First-principles data

fourth intermediate in the aqueous cleavage of the Ge-O bond of GeF3-OSiH3 (a cluster model of SiGe's oxide) by HCl, 3 further explicit waters, etchant at 1 mol/L, its parts already together, associative path; at this point: adduct by ωB97M-V/SMD//B3LYP-D4 → bond order (Wiberg) of the Ge–O linkage to the departing fragment 0.32, IAO partial charge of the central Ge 1.68 e, IAO partial charge of the leaving oxygen atom -0.80 e, WBI of the newly formed Ge–Cl bond 0.73
third intermediate in the aqueous cleavage of the Ge-O bond of Ge(OH)F2-OGe(OH)3 (a cluster model of GeO2) by HF with H3O⁺, 3 further explicit waters, etchant at 1 mol/L, its parts already together, associative path; at this point: adduct by ωB97M-V/SMD//B3LYP-D4 → bond order (Wiberg) of the Ge–O linkage to the departing fragment 0.45, IAO partial charge of the central Ge 1.84 e, IAO partial charge of the leaving oxygen atom -0.80 e
first transition state in the aqueous cleavage of the Ge-O bond of Ge(OH)3-OGeH3 (a cluster model of GeO2) by acid hydrolysis with H3O⁺, 3 further explicit waters, etchant at 1 mol/L, associative path; at this point: Ge-O forms and H transfer by ωB97M-V/SMD//B3LYP-D4 → bond order (Wiberg) of the Ge–O linkage to the departing fragment 0.58, IAO partial charge of the central Ge 1.75 e, IAO partial charge of the leaving oxygen atom -0.82 e, forming-bond Ge–O Wiberg index 0.26
TS2 for cleavage of the Ge–O bond of the GeO2 model cluster Ge(OH)F2-OGe(OH)3 by H3PO4 in water, 3 further explicit waters, etchant at 1 mol/L, associative path; at this point: Ge-O forms by ωB97M-V/SMD//B3LYP-D4 → bond order (Wiberg) of the Ge–O linkage to the departing fragment 0.68, IAO partial charge of the central Ge 1.81 e, IAO partial charge of the leaving oxygen atom -0.93 e, forming-bond Ge–O Wiberg index 0.08
first intermediate in the aqueous cleavage of the Ge-O bond of Ge(OH)3-OGeH3 (a cluster model of GeO2) by F⁻, 3 further explicit waters, etchant at 1 mol/L, associative path; at this point: adduct by ωB97M-V/SMD//B3LYP-D4 → bond order (Wiberg) of the Ge–O linkage to the departing fragment 0.60, IAO partial charge of the central Ge 1.74 e, IAO partial charge of the leaving oxygen atom -0.94 e, WBI of the newly formed Ge–F bond 0.46
third intermediate in the aqueous cleavage of the Ge-O bond of Ge(OH)2F-OGe(OH)3 (a cluster model of GeO2) by F⁻, 3 further explicit waters, etchant at 1 mol/L, associative path; at this point: adduct by ωB97M-V/SMD//B3LYP-D4 → bond order (Wiberg) of the Ge–O linkage to the departing fragment 0.25, IAO partial charge of the central Ge 1.76 e, IAO partial charge of the leaving oxygen atom -0.81 e
first transition state in the aqueous cleavage of the Ge-O bond of GeH(GeH3)2-OH (a cluster model of germanium) by HCl, 3 further explicit waters, etchant at 1 mol/L, its parts already together, associative path; at this point: Ge-Cl forms and 2 H transfers by ωB97M-V/SMD//B3LYP-D4 → bond order (Wiberg) of the Ge–O linkage to the departing fragment 0.61, IAO partial charge of the central Ge 0.52 e, IAO partial charge of the leaving oxygen atom -0.84 e, forming-bond Ge–Cl Wiberg index 0.13
the fourth intermediate in the aqueous cleavage of the Ge-O bond of Ge(OH)F2-OGe(OH)3 (a cluster model of GeO2) by H3PO4, 3 further explicit waters, etchant at 1 mol/L, associative path; at this point: adduct by ωB97M-V/SMD//B3LYP-D4 → bond order (Wiberg) of the Ge–O linkage to the departing fragment 0.28, IAO partial charge of the central Ge 1.78 e, IAO partial charge of the leaving oxygen atom -0.78 e
the transition state in the aqueous cleavage of the Ge-O bond of Ge(GeH3)3-OGeH3 (a cluster model of germanium's native oxide) by water, 3 further explicit waters, in pure water, direct path with no adduct; at this point: Ge-O forms, Ge-O breaks and 4 H transfers by ωB97M-V/SMD//B3LYP-D4 → bond order (Wiberg) of the Ge–O linkage to the departing fragment 0.35, IAO partial charge of the central Ge 0.37 e, IAO partial charge of the leaving oxygen atom -0.80 e, forming-bond Ge–O Wiberg index 0.29
second intermediate in the aqueous cleavage of the Ge-O bond of GeH(GeH3)2-OH (a cluster model of germanium) by HF2⁻, 3 further explicit waters, etchant at 1 mol/L, associative path; at this point: adduct by ωB97M-V/SMD//B3LYP-D4 → bond order (Wiberg) of the Ge–O linkage to the departing fragment 0.19, IAO partial charge of the central Ge 0.61 e, IAO partial charge of the leaving oxygen atom -0.79 e, WBI of the newly formed Ge–F bond 0.48
the third intermediate in the aqueous cleavage of the Ge-O bond of Ge(OH)3-OH by HF, 3 further explicit waters, etchant at 1 mol/L, associative path; at this point: adduct by ωB97M-V/SMD//B3LYP-D4 → bond order (Wiberg) of the Ge–O linkage to the departing fragment 0.43, IAO partial charge of the central Ge 1.78 e, IAO partial charge of the leaving oxygen atom -0.71 e, WBI of the newly formed Ge–F bond 0.50
third transition state in the aqueous cleavage of the Ge-O bond of Ge(OH)2F-OSiH3 (a cluster model of SiGe's oxide) by water, 3 further explicit waters, in pure water, associative path; at this point: H transfer by ωB97M-V/SMD//B3LYP-D4 → bond order (Wiberg) of the Ge–O linkage to the departing fragment 0.45, IAO partial charge of the central Ge 1.77 e, IAO partial charge of the leaving oxygen atom -0.89 e
second transition state in the aqueous cleavage of the Ge-O bond of Ge(OH)3-OSiH3 (a cluster model of SiGe's oxide) by HCl, 3 further explicit waters, etchant at 1 mol/L, its parts already together, associative path; at this point: 2 H transfers by ωB97M-V/SMD//B3LYP-D4 → bond order (Wiberg) of the Ge–O linkage to the departing fragment 0.44, IAO partial charge of the central Ge 1.60 e, IAO partial charge of the leaving oxygen atom -0.89 e
first intermediate in the aqueous cleavage of the Ge-O bond of Ge(OH)3-OH by HF, 3 further explicit waters, etchant at 1 mol/L, associative path; at this point: adduct by ωB97M-V/SMD//B3LYP-D4 → bond order (Wiberg) of the Ge–O linkage to the departing fragment 0.68, IAO partial charge of the central Ge 1.77 e, IAO partial charge of the leaving oxygen atom -0.85 e, WBI of the newly formed Ge–F bond 0.47
second intermediate in the aqueous cleavage of the Ge-O bond of Ge(OH)2F-OSiH3 (a cluster model of SiGe's oxide) by H3PO4, 3 further explicit waters, etchant at 1 mol/L, associative path; at this point: adduct by ωB97M-V/SMD//B3LYP-D4 → bond order (Wiberg) of the Ge–O linkage to the departing fragment 0.42, IAO partial charge of the central Ge 1.79 e, IAO partial charge of the leaving oxygen atom -0.84 e
intermediate in the aqueous cleavage of the Ge-O bond of Ge(OH)3-OSiH3 (a cluster model of SiGe's oxide) by NH2OH (by its O), 3 further explicit waters, etchant at 1 mol/L, associative path; at this point: adduct by ωB97M-V/SMD//B3LYP-D4 → bond order (Wiberg) of the Ge–O linkage to the departing fragment 0.56, IAO partial charge of the central Ge 1.71 e, IAO partial charge of the leaving oxygen atom -0.99 e
the third intermediate in the aqueous cleavage of the Ge-O bond of GeCl3-OGeH3 (a cluster model of GeO2) by OH⁻, 3 further explicit waters, etchant at 1 mol/L, associative path; at this point: adduct by ωB97M-V/SMD//B3LYP-D4 → bond order (Wiberg) of the Ge–O linkage to the departing fragment 0.39, IAO partial charge of the central Ge 1.33 e, IAO partial charge of the leaving oxygen atom -0.78 e
second transition state for cleavage of the Ge–O bond in the GeO2 cluster model Ge(OH)3-OGeH3 by OH⁻ in water, 3 further explicit waters, etchant at 1 mol/L, associative path; at this point: Ge-O breaks by ωB97M-V/SMD//B3LYP-D4 → bond order (Wiberg) of the Ge–O linkage to the departing fragment 0.13, IAO partial charge of the central Ge 1.74 e, IAO partial charge of the leaving oxygen atom -0.97 e
TS3 structure on the aqueous-phase pathway for Ge–O scission of Ge(OH)F2-OGe(OH)3 (a molecular model of GeO2) by the HF2⁻ anion, 3 further explicit waters, etchant at 1 mol/L, associative path; at this point: H transfer by ωB97M-V/SMD//B3LYP-D4 → bond order (Wiberg) of the Ge–O linkage to the departing fragment 0.46, IAO partial charge of the central Ge 1.82 e, IAO partial charge of the leaving oxygen atom -0.86 e
third intermediate in the aqueous cleavage of the Ge-O bond of Ge(OGeH3)(OH)2-OGeH3 (a cluster model of GeO2) by water, 3 further explicit waters, in pure water, associative path; at this point: adduct by ωB97M-V/SMD//B3LYP-D4 → bond order (Wiberg) of the Ge–O linkage to the departing fragment 0.37, IAO partial charge of the central Ge 1.71 e, IAO partial charge of the leaving oxygen atom -0.78 e
the first transition state in the aqueous cleavage of the Ge-O bond of Ge(OH)3-OSiH3 (a cluster model of SiGe's oxide) by NH2OH (by its O), 3 further explicit waters, etchant at 1 mol/L, associative path; at this point: Ge-O forms by ωB97M-V/SMD//B3LYP-D4 → bond order (Wiberg) of the Ge–O linkage to the departing fragment 0.68, IAO partial charge of the central Ge 1.75 e, IAO partial charge of the leaving oxygen atom -0.98 e, forming-bond Ge–O Wiberg index 0.12
second transition state in the aqueous cleavage of the Ge-O bond of GeF3-OSiH3 (a cluster model of SiGe's oxide) by HF with H3O⁺, 3 further explicit waters, etchant at 1 mol/L, its parts already together, associative path; at this point: Ge-O forms and H transfer by ωB97M-V/SMD//B3LYP-D4 → bond order (Wiberg) of the Ge–O linkage to the departing fragment 0.63, IAO partial charge of the central Ge 1.91 e, IAO partial charge of the leaving oxygen atom -0.94 e, forming-bond Ge–O Wiberg index 0.05
second transition state in the aqueous cleavage of the Ge-O bond of Ge(OH)2F-OSiH3 (a cluster model of SiGe's oxide) by H3PO4, 3 further explicit waters, etchant at 1 mol/L, associative path; at this point: H transfer by ωB97M-V/SMD//B3LYP-D4 → bond order (Wiberg) of the Ge–O linkage to the departing fragment 0.46, IAO partial charge of the central Ge 1.79 e, IAO partial charge of the leaving oxygen atom -0.88 e
third transition state in the aqueous cleavage of the Ge-O bond of Ge(OH)3-OGe(OH)3 (a cluster model of GeO2) by NH2OH (by its O), 3 further explicit waters, etchant at 1 mol/L, associative path; at this point: Ge-O breaks by ωB97M-V/SMD//B3LYP-D4 → bond order (Wiberg) of the Ge–O linkage to the departing fragment 0.16, IAO partial charge of the central Ge 1.74 e, IAO partial charge of the leaving oxygen atom -0.83 e
third intermediate in the aqueous cleavage of the Ge-O bond of GeF3-OGe(OH)3 (a cluster model of GeO2) by HF with H3O⁺, 3 further explicit waters, etchant at 1 mol/L, its parts already together, associative path; at this point: adduct by ωB97M-V/SMD//B3LYP-D4 → bond order (Wiberg) of the Ge–O linkage to the departing fragment 0.41, IAO partial charge of the central Ge 1.88 e, IAO partial charge of the leaving oxygen atom -0.77 e